Compound & Case & Method & Remark & Kinetic isotope effect on the reverse rate, hydrogen over deuterium (at 125 °C) & Kinetic isotope effect on the reverse rate, hydrogen over deuterium (at 400 °C) \\
\hline
silicon dangling bond back-bonded to three silicon atoms near the interface of SiO2 with Si(001) (model #3) & 0.8 Å into the Si from interface 2, total charge 0, reaction: Si• + H2O → Si-OH + H & r2SCAN + harmonic transition-state theory & one path at one site in one model; the bonds that change differ from those named; the released atom ends up bonded, not free; an end point may not be fully relaxed; the path dips below its end; the products have a lower arrangement; only H's modes are counted; no tunnelling; not checked against measurements & 2.1 & 1.7 \\